First-principles data

When K3HCl2 (space group P-3m1) (-0.75% uniaxial strain parallel to [11-20]) is calculated with r²SCAN, the unit-cell parameter a is 4.317 Å, the lattice parameter c is 10.65 Å, the theoretical density is 1.836 g/cm3, the mean distance to the closest neighbouring atom is 3.025 Å, the shortest bond length from Cl to its first coordination sphere is 3.114 Å and the first-shell Cl bond distance (max.) is 3.118 Å.